First-principles data

MoN in Pnma, #62, Ge substituting for N (Ge_N)
functional: PBEsol on r2SCAN geometries
remark: not checked against measurements; the perfect host can distort, which makes this less sure
Ge impurity formation energy, referenced to bulk Ge and N2: 5.12 eV

bixbyite In2O3 in Ia-3, Mo on In's site next to interstitial F, charge 0, spin 1, on the In site with 6 O at a mean 2.19 Å, about C1 symmetry, nucleus: In with 6 O at 2.13 to 2.23 Å, 3.4 Å from the atom with the most spin
functional: PBEsol on HSE06 geometries
remark: the isotropic part lacks core polarization
A_iso(¹¹⁵In): 121 MHz
¹¹⁵In dipolar hyperfine coupling T (A∥ = A_iso + 2T): 1.47 MHz